{"compound": "cubic CsO4Cl", "space_group": "F-43m, no. 216", "method": "PBE0@PBE", "computed band gap [eV]": 8.24}
{"compound": "ordered Ge2.5Si0.5N4", "space_group": "Pm, no. 6", "system": "neutral v_Ge (site 3 of 5), 28 atoms per supercell", "method": "r²SCANh", "computed widest gap near the Fermi level [eV]": 1.137, "computed gap between filled and empty levels [eV]": 0.683, "net spin moment of the cell [μB]": 4, "largest spin moment on one atom [μB]": 0.632}
{"compound": "ordered Sn0.5Si0.5O2", "space_group": "Pc, no. 7", "system": "(010) slab, thickness t = 16.0 Å", "method": "GGA-PBEsol", "computed smallest direct gap [eV]": 2.814}
{"compound": "ordered In0.5Al0.5N", "space_group": "P3m1, no. 156", "method": "GGA-PBEsol", "volume [Å³/atom]": 12.9}